| Crystal | Space group | Case | Method | Result | measured |
|---|---|---|---|---|---|
| Al6P5As | C222 | - | PET-OMat-S (machine-learned potential) | lowest zone-centre optic mode frequency (negative when imaginary) 111.1 1/cm | - |
| O3SiZn | Imm2, #44 | initial space group Imm2 | r2SCAN | lowest zone-centre optic mode frequency (negative when imaginary) 110.3 1/cm; mean electronic dielectric constant ε_∞ 3.753; directionally averaged long-wavelength refractive index 1.937 | O3SiZn (amorphous): refractive index 1.65 (at 589 nm) |
| AlCHfNb | P-3m1, #164 | - | PET-MAD-S 1.6 (machine-learned potential) | lowest zone-centre optic mode frequency (negative when imaginary) 71.10 1/cm | - |
| ClPZn2 | P-4m2, #115 | using the Ni2PCl cell parameters | BLYP | lowest zone-centre optic mode frequency (negative when imaginary) -70.51 1/cm | - |